First-principles data

* Co2Sr2Ge2C (space group C2/m, monoclinic): r²SCAN ρλ along the worst axis 44.3 ×10⁻¹⁶ Ω m²
* ZrHfCTe (space group P-3m1, trigonal): r²SCAN ρλ along the worst axis 40.1 ×10⁻¹⁶ Ω m²
* Pt4Pd4Mo (space group I4/mmm, tetragonal): r²SCAN ρλ along the worst axis 11.3 ×10⁻¹⁶ Ω m²
* CaRhGa (space group P4/nmm): r²SCAN ρλ along the worst axis 118 ×10⁻¹⁶ Ω m²